{"formula": "cubic GaP", "case": "Si_Ga–Zn_Ga, charge 0, atom: P with 1 Si at 2.26 Å, 2 Ga at 2.38 Å and 1 Zn at 2.39 Å, 2.3 Å from the defect", "xc": "PBEsol ΔSCF on r²SCAN geometries", "remark": "such values missed their lab check, which had only other elements; one k-point can split like atoms by about 0.3 eV", "P 2p core-level shift relative to the perfect crystal [eV]": 0.11}